DFT results

* Ge dangling bond (backed by two Si and one Ge) with N in place of the Ge near the interface of SiO2 on relaxed Si0.5Ge0.5(001), 1.4 Å into the Si0.5Ge0.5 from interface 1: hybrid DFT (HSE06) (remark: one site in one model; this method missed its lab check) one third of the trace of the 73Ge hyperfine tensor A, atom with the most spin, charge state +1 -126.6 MHz
* near-interface Ge dangling bond (Ge_3 back-bonds) with added F, nitrided GeO2 on Ge(001), 0.9 Å into the Ge from interface 2: hybrid DFT (HSE06) (remark: one site in one model; the defect moves or rebonds away from this site; this method missed its lab check) one third of the trace of the 73Ge hyperfine tensor A, atom with the most spin, charge state -1 -128.8 MHz
* H_i in the interfacial region of SiO2 on Ge(001), 1.0 Å into the amorphous SiO2 from interface 2, bonded to 1 O at charge +1, bonded to 1 O at charge -1: hybrid DFT (HSE06) (remark: one site in one model; the H stays a proton, with its electrons on the stack's own atoms; this method missed its lab check) one third of the trace of the 73Ge hyperfine tensor A, atom with the most spin, charge state 0 -214.6 MHz